gaseous CrCp(OH)⁻, sextet, anion of: (cyclopentadienyl)(hydroxo)chromium / ωB97X-D3(BJ) / Hirshfeld charge q(Cr) 0.09 e / total Hirshfeld charge of the cyclopentadienyl group -0.62 e / q_Hirshfeld(OH) -0.48 e / Hirshfeld spin on Cr 4.62 / integrated spin density on the cyclopentadienyl moiety (Hirshfeld partitioning) 0.27 / Hirshfeld spin on the coordinated OH group 0.10